Simulation summary

TiV4C5 (space group R-3m, No. 166) by DFT-HSE06 → density of states N(E) averaged over approximately E_F ± 0.2 eV 0.226 states/eV per atom
PbTi3 (space group I4/mmm, No. 139) by LAK → density of states N(E) averaged over approximately E_F ± 0.2 eV 1.124 states/eV per atom, ⟨v_F⟩ 2.465 10⁵ m/s
Cr2ZrGe2 (space group I4/mmm, No. 139), under 7.5 GPa pressure by r2SCAN+rVV10 → density of states N(E) averaged over approximately E_F ± 0.2 eV 0.571 states/eV per atom, maximum site-projected spin moment 2.606 μ_B
Pu4SeS3 (space group Pm-3m) by DFT-HSE06 → density of states N(E) averaged over approximately E_F ± 0.2 eV 0.833 states/eV per atom, spin polarization around the Fermi energy 77.65 %, maximum site-projected spin moment 5.075 μ_B
Al5CuIrTi (space group P3m1, No. 156) by DFT-r2SCAN → density of states N(E) averaged over approximately E_F ± 0.2 eV 0.344 states/eV per atom
Cu2PbSrAs2 (space group P-3m1, No. 164) by DFT-HSE06 → density of states N(E) averaged over approximately E_F ± 0.2 eV 0.110 states/eV per atom
LuCaSeS (space group P4mm, No. 99) by r2SCAN+SOC → density of states N(E) averaged over approximately E_F ± 0.2 eV 0.258 states/eV per atom
In2Rh4HfSi (space group P4/mmm, No. 123), +2% equibiaxial strain in (001), other strain components zero by r2SCAN+SOC → density of states N(E) averaged over approximately E_F ± 0.2 eV 0.502 states/eV per atom, strain energy 15.14 meV/atom, mean in-plane stress σ_∥ (positive = tensile) 7.394 GPa
IrTi4Zr (space group C2/m, No. 12), +2.25% equibiaxial strain in (001), other strain components zero by DFT (LDA) → density of states N(E) averaged over approximately E_F ± 0.2 eV 1.178 states/eV per atom
Ta2FeCu (space group P4/mmm) by HISS → density of states N(E) averaged over approximately E_F ± 0.2 eV 0.556 states/eV per atom, spin polarization around the Fermi energy 46.80 %, maximum site-projected spin moment 2.293 μ_B
Cu7Nb (space group Fm-3m, No. 225) by DFT-PBEsol → density of states N(E) averaged over approximately E_F ± 0.2 eV 0.676 states/eV per atom, spin polarization around the Fermi energy 22.51 %, arithmetic mean of the Voigt and Reuss shear moduli 58.33 GPa, Hill-averaged Young's modulus 156.0 GPa, C11 202.0 GPa, C12 138.9 GPa
Sc4P3S (space group Cmmm, No. 65), biaxially strained by +1.6% in the (100) plane by DFT-HSE06 → density of states N(E) averaged over approximately E_F ± 0.2 eV 0.185 states/eV per atom
Pb2Mn2Yb (space group I4/mmm, No. 139) by DFT-HSE06 (remark: not the ground state; 4f moments left out) → density of states N(E) averaged over approximately E_F ± 0.2 eV 0.284 states/eV per atom, spin polarization around the Fermi energy -7.83 %, maximum site-projected spin moment 4.128 μ_B
Ni2Ir2Ge3Si (space group Pm, No. 6), biaxially strained by -1.5% in the (010) plane by DFT-r2SCAN → density of states N(E) averaged over approximately E_F ± 0.2 eV 0.243 states/eV per atom, strain energy 5.383 meV/atom, mean in-plane stress σ_∥ (positive = tensile) -3.823 GPa
1T'-tantalum ditelluride, under 6 GPa pressure by BEEF-vdW → density of states N(E) averaged over approximately E_F ± 0.2 eV 0.354 states/eV per atom
KRuBi2O6 (space group R3) by DFT (LDA) → density of states N(E) averaged over approximately E_F ± 0.2 eV 0.555 states/eV per atom, spin polarization around the Fermi energy -20.38 %, maximum site-projected spin moment 0.388 μ_B
Al3CoTi4 (space group Cm, No. 8) by DFT-HSE06 → density of states N(E) averaged over approximately E_F ± 0.2 eV 0.519 states/eV per atom
CuPt2Co3 (space group C2/m, No. 12) by DFT-r2SCAN → density of states N(E) averaged over approximately E_F ± 0.2 eV 0.647 states/eV per atom, spin polarization around the Fermi energy -56.09 %, maximum site-projected spin moment 2.033 μ_B
PdAu6In2 (space group C2/m) by DFT (LDA) → density of states N(E) averaged over approximately E_F ± 0.2 eV 0.284 states/eV per atom
Ga3Al3Mn2 (space group C222, No. 21), +2.4% equibiaxial strain in (001), other strain components zero by DFT-PBEsol → density of states N(E) averaged over approximately E_F ± 0.2 eV 0.369 states/eV per atom, spin polarization around the Fermi energy 61.48 %, maximum site-projected spin moment 2.123 μ_B, mean in-plane stress σ_∥ (positive = tensile) 5.728 GPa
VNdO3 (space group Pm-3m, No. 221) by PBEsol+U+SOC → density of states N(E) averaged over approximately E_F ± 0.2 eV 0.836 states/eV per atom, max. abs. orbital moment on a single atom 2.734 μ_B
Pt3Y2Ca (space group P4/mmm, No. 123), at the lattice parameters of CaSc2Pt3 by N12 → density of states N(E) averaged over approximately E_F ± 0.2 eV 0.438 states/eV per atom
Heusler MnNi2Sb (space group Fm-3m), +1% uniaxial strain along [001] by DFT-PBEsol → density of states N(E) averaged over approximately E_F ± 0.2 eV 0.549 states/eV per atom, ⟨v_F⟩ 4.532 10⁵ m/s, spin polarization around the Fermi energy -10.86 %, maximum site-projected spin moment 3.490 μ_B, strain energy -0.116 meV/atom, uniaxial stress σ (positive in tension) -0.120 GPa
Ni6AlZr (space group P4/mmm, No. 123), at the lattice parameters of ZrCoNi6 by DFT-PBEsol → density of states N(E) averaged over approximately E_F ± 0.2 eV 0.784 states/eV per atom, arithmetic mean of the Voigt and Reuss shear moduli 90.13 GPa, Hill-averaged Young's modulus 236.9 GPa, C11 353.7 GPa, C12 105.9 GPa, C13 176.2 GPa